DFT results

Task: estimate the RPBE at r2SCAN's lattice result for interstitial N next to interstitial N in monoclinic HfO2 (P21/c) (charge +2, at a 3-fold site of O, C1 symmetry, local vibrational mode: the 2nd highest of 4) (remark: its lab check passed, but had no case like this).
Answer: harmonic wavenumber ν̃ 1195 1/cm

Task: estimate the HISS result for v_O in sinoite (Si2N2O) (net spin 1 μB at charge +1 and 0 μB at charge 0) (remark: one charge is never the lowest (negative U); such barriers missed their lab check, and real ones can be far lower).
Answer: classical barrier to electron trapping by the defect in charge state +1, from configuration-coordinate curves 2.16 eV, Marcus barrier for conduction-band electron capture by the +1 charge state 2.32 eV, classical activation energy for hole capture at charge 0, from the CC diagram 0.00 eV and Marcus barrier for hole capture in charge state 0 0.01 eV